{"compound": "ZnO", "space_group": "P3m1", "system": "+1.2% uniaxial strain along [11-20]", "method": "PET-MAD-S 1.6 (machine-learned potential)", "strain energy per atom [meV per atom]": 0.646, "tension-positive uniaxial stress [GPa]": 1.374}
{"compound": "Mg6Si2NF", "space_group": "Fm-3m", "system": "biaxial ε_∥ = +1.6%, (111) plane", "method": "DFT-LDA", "strain energy per atom [meV per atom]": 3.562, "average in-plane stress (σ_xx + σ_yy)/2 (tensile > 0) [GPa]": 2.414}
{"compound": "MgTeMoO6", "space_group": "P21212", "system": "biaxial ε_∥ = +3%, (001) plane", "method": "rev-vdW-DF2", "remark": "doubtful: two programs disagree under rev-vdW-DF2", "strain energy per atom [meV per atom]": 13.78}
{"compound": "Pb2Hf7O16", "space_group": "R-3", "system": "+5.4% shear, axes [1-100] and [0001]", "method": "r²SCAN", "strain energy per atom [meV per atom]": 11.29, "shear stress component [GPa]": 5.314}
{"compound": "GaAl3P2As2", "space_group": "Amm2", "system": "-0.8% biaxial strain in the (010) plane", "method": "GFN1-xTB (tight binding)", "strain energy per atom [meV per atom]": 1.153, "average in-plane stress (σ_xx + σ_yy)/2 (tensile > 0) [GPa]": -1.071}
{"compound": "Ag3GeF7", "space_group": "R3m", "system": "uniaxial strain ε = -3% along [11-20]", "method": "SevenNet-l3i5 (machine-learned potential)", "strain energy per atom [meV per atom]": 1.221, "tension-positive uniaxial stress [GPa]": -0.982}
{"compound": "Ga4Al2PSb5", "space_group": "R3", "system": "biaxial ε_∥ = -1.5%, (10-10) plane", "method": "r²SCAN", "strain energy per atom [meV per atom]": 5.089, "average in-plane stress (σ_xx + σ_yy)/2 (tensile > 0) [GPa]": -1.950}
{"compound": "C6H16B2Cl4N2", "space_group": "P-1", "system": "+4.5% biaxial strain in the (001) plane", "method": "rVV10", "strain energy per atom [meV per atom]": 2.748, "average in-plane stress (σ_xx + σ_yy)/2 (tensile > 0) [GPa]": 0.847}